Calculated properties

With r²SCAN, we obtain for Cu₄GaAl (C2/m, No. 12) an average net Bader charge per Cu atom of -0.41 e, an average net Bader charge per Ga atom of 0.04 e and an average net Bader charge per Al atom of 1.61 e.
Calculations on KAc₂PaSe₆ (R3, No. 146) with r²SCAN+rVV10 yield a Pa 5f electron count per atom (filled states) of 1.7, a centre of gravity of the occupied Pa 5f states with respect to the top of the valence band of -0.71 eV, a Se 4p electron count per atom (filled states) of 4.5 and a centre of gravity of the occupied Se 4p states with respect to the top of the valence band of -1.24 eV.
With r²SCAN, we obtain for HfPdIn₅ (P4/mmm, No. 123) an interband part of Im ε(ω) at a photon energy of 3 eV of 16 and an interband part of Im ε(ω) at a photon energy of 5 eV of 6.0.
Calculations on Rb₂K₃NpO₆ (C2/m, No. 12) with r²SCAN yield a formation energy from the elements of -2.19 eV/atom.